Calculated properties

According to hybrid DFT (HSE06), TiMo3Si2 in Fmm2 has a calculated bandgap energy of 0.00 eV.
According to PET-MAD-S 1.6 (machine-learned potential), VRhCoZn in I-4m2 (at 20 GPa) (remark: without LO-TO splitting) has a top zone-centre optical mode of 291 cm^-1.
At the r2SCAN+D3(BJ) level, Ag1 F2 H1 in P6<sub>3</sub>/mmc (shear strain of +4.5% between the [1-100] and [0001] directions) shows a ΔE vs. the undeformed cell of 0.099 meV per atom and a shear stress of 0.056 GPa.
At the r2SCAN+D3(BJ) level, gallium arsenate (GaAsO<sub>4</sub>) in F-43m (remark: doubtful) shows a directional harmonic mean hole mass ⟨1/m<sub>h</sub>*⟩⁻¹ of 2.273 m_e.
According to PET-OMat-S+D3(BJ) (machine-learned potential), Ba5 Se4 Te1 in I4/m has a C<sub>44</sub> of 13.37 GPa, a Poisson's ratio (Voigt–Reuss–Hill average) of 0.263, a speed of sound (longitudinal, polycrystalline) of 3.566 km s⁻¹, a polycrystalline shear wave velocity of 2.022 km s⁻¹ and a Debye temperature Θ<sub>D</sub> from the average sound velocity of 200.2 K.
At the SevenNet-0 (machine-learned potential) level, Au4 In1 Pd7 in P-43m shows a highest Gamma-point phonon wavenumber of the calculated cell of 170.4 cm^-1.
According to MACE-MPA-0+D3(BJ) (machine-learned potential), S1 Se2 Te1 Zn4 in Pmm2 has a cell volume per atom of 23.3 Å³ per atom.
At the DFT-PBEsol level, Sc3ZrSn2 in P-4m2 shows a basal-plane resistivity scaling figure of merit (ρ<sub>0λ</sub>) of 16.98 10⁻¹⁶ Ω m², a c-axis resistivity–mean free path product of 40.19 10⁻¹⁶ Ω m², a Poisson's ratio (Voigt–Reuss–Hill average) of 0.302, a speed of sound (longitudinal, polycrystalline) of 4.757 km s⁻¹, a polycrystalline shear wave velocity of 2.531 km s⁻¹ and a Debye temperature Θ<sub>D</sub> from the average sound velocity of 296.4 K.
At the rev-vdW-DF2 level, RbK2NaBr4 in P2/m (+3% biaxial strain in the (001) plane, other dimensions held) shows a ΔE vs. the undeformed cell of 6.578 meV per atom and a direction-averaged in-plane stress σ<sub>ip</sub> (positive for tension) of 0.923 GPa.
At the DFT (r2SCAN) level, Pd1 Ru1 Ti4 in P4/mmm shows a cell volume per atom of 15.5 Å³ per atom.
According to DFT (LDA), K4Au4Se2TeS in Imm2 (remark: doubtful: it relaxed to a cell whose proportions differ from the given one's by over 8%) has a ΔH<sub>f</sub> of -0.63 eV per atom.
According to SCAN, Fe1 Mn1 Nb1 Sn1 in F-43m has a directional harmonic mean hole mass ⟨1/m<sub>h</sub>*⟩⁻¹ of 0.561 m_e.
At the DFT (r2SCAN) level, cubic spinel cadmium indate (remark: without LO-TO splitting) shows a top zone-centre optical mode of 602 cm^-1.
According to HISS, Br2 O2 Pb4 S1 in C2/m has a calculated bandgap energy of 2.71 eV.
According to optB88-vdW, As2 Ga3 In3 Sb4 in P3m1 (remark: doubtful: it includes the strain energy of another functional's geometry) has a ΔH<sub>f</sub> of -0.12 eV per atom.
At the MACE-MPA-0 (machine-learned potential) level, TaW2Mo2 in I4/mmm (remark: without LO-TO splitting) shows a top zone-centre optical mode of 221 cm^-1.
According to DFT (r2SCAN), Mg5 Sb4 Sr1 in P-3m1 has a C<sub>13</sub> of 21.77 GPa, a C<sub>33</sub> of 80.12 GPa, a C<sub>44</sub> of 18.08 GPa, a Poisson's ratio (Voigt–Reuss–Hill average) of 0.297, a speed of sound (longitudinal, polycrystalline) of 4.186 km s⁻¹ and a polycrystalline shear wave velocity of 2.250 km s⁻¹.
At the MACE-MPA-0 (machine-learned potential) level, Li5 O6 Rb1 in Imm2 shows a ΔH<sub>f</sub> of -1.34 eV per atom.
According to HSE12s, molybdenum triboride (MoB<sub>3</sub>) in R-3m (ε<sub>biax</sub> = +2.4% in the (0001) plane) has a cell volume per atom of 9.2 Å³ per atom.
According to optPBE-vdW, Cd1 Se3 Te1 Zn3 in P3m1 (-0.75% uniaxial deformation along [11-20]) has a lowest q = 0 optical phonon frequency ν<sub>opt</sub> (minus sign if imaginary) of 25.87 cm^-1.
According to DFT-PBEsol, Al1 Ba1 Sr2 in P4mm (lattice parameters set to Sr<sub>2</sub>CaAl values) has a lowest q = 0 optical phonon frequency ν<sub>opt</sub> (minus sign if imaginary) of 58.08 cm^-1.
At the HISS level, Fe2 Pd1 Pt1 in P4/mmm (remark: doubtful: it relaxed to a cell whose proportions differ from the given one's by over 8%) shows a DOS near E<sub>F</sub> (about ±0.2 eV) of 0.284 states/eV per atom, a spin polarisation in the vicinity of the Fermi level of -47.19 % and a maximum spin magnetic moment on a single atom of 3.585 Bohr magnetons.
According to DFT-PBEsol, Cd2 Te3 Zn1 in P3m1 (ε<sub>biax</sub> = +1% in the (0001) plane) has a lowest q = 0 optical phonon frequency ν<sub>opt</sub> (minus sign if imaginary) of 27.20 cm^-1.
At the hybrid DFT (HSE06) level, Co1 Cr2 in Fd-3m shows a calculated bandgap energy of 0.00 eV.
According to DFT (r2SCAN), CsCl-type ruthenium aluminide (-1.5% uniaxial deformation along [111]) (remark: without LO-TO splitting) has a top zone-centre optical mode of 346 cm^-1.
At the DFT-PBEsol level, Mn1 Ta1 Zr2 in Immm shows a DOS near E<sub>F</sub> (about ±0.2 eV) of 0.993 states/eV per atom, a ⟨v<sub>F</sub>⟩ of 3.574 10⁵ m/s, an arithmetic mean of the Voigt and Reuss shear moduli of 51.36 GPa, a Hill-averaged Young's modulus of 138.0 GPa, a Poisson's ratio (Voigt–Reuss–Hill average) of 0.343 and a speed of sound (longitudinal, polycrystalline) of 4.656 km s⁻¹.
According to DFT (r2SCAN), Ga2 Se2 Te1 in I4<sub>1</sub>md (biaxially strained by -4.5% in the (110) plane, cell otherwise fixed) has a calculated E<sub>g</sub>^dir of 1.947 eV.
According to DFT (r2SCAN), Na3Li3TePo2 in Imm2 (+2.25% uniaxial strain along [001]) (remark: without LO-TO splitting) has a top zone-centre optical mode of 253 cm^-1.
At the DFT (LDA) level, Al4 As1 N1 P2 in P-4m2 (remark: doubtful: it includes the strain energy of another functional's geometry) shows a ΔH<sub>f</sub> of -0.64 eV per atom.
According to DFT-PBEsol, Ag2Ga2GeO6 in C2/m has a directional harmonic mean hole mass ⟨1/m<sub>h</sub>*⟩⁻¹ of 1.827 m_e, an arithmetic mean of the Voigt and Reuss shear moduli of 37.38 GPa, a Hill-averaged Young's modulus of 101.7 GPa, a highest Gamma-point phonon wavenumber of the calculated cell of 651.0 cm^-1, a Poisson's ratio (Voigt–Reuss–Hill average) of 0.360 and a speed of sound (longitudinal, polycrystalline) of 5.229 km s⁻¹.
At the DFT-PBEsol level, CuYIn in P63/mmc shows a B<sub>0</sub> of 80 GPa.
According to r2SCAN+SOC, Al1 As5 Ga2 Tl2 in R3m (lattice parameters set to Tl<sub>2</sub>Ga<sub>2</sub>AlSb<sub>5</sub> values) has a DOS near E<sub>F</sub> (about ±0.2 eV) of 0.048 states/eV per atom.